First-principles data

GaAlO3 (R3m), uniaxial strain ε = -3% along [1-100] by PBE+D3(BJ) -> average lateral strain 1.521 %
GaB12C2 (R-3m), uniaxial strain ε = +2.4% along [0001] by PBEsol -> average lateral strain -0.201 %
Pt6GeSi2 (P-62m), uniaxial strain ε = -1% along [11-20] by PBEsol -> average lateral strain 0.478 %
La2RuAlO6 (I4/m), uniaxial strain ε = +2.4% along [001] by PBE -> average lateral strain -0.828 %
silica (P6222), uniaxial strain ε = -4.5% along [1-100] by PBEsol -> average lateral strain 1.443 %
ordered SnS0.5Se1.5 (P-3m1), uniaxial strain ε = -1% along [1-100] by PBE+D3(BJ) -> average lateral strain 0.310 %
ordered Ta0.25Nb0.75N (P-6m2), uniaxial strain ε = +1.5% along [0001] by PBEsol -> average lateral strain -0.264 %
PbMg2I6 (R3m), -2.4% uniaxial strain along [0001] by PBE+D3(BJ) -> average lateral strain 0.404 %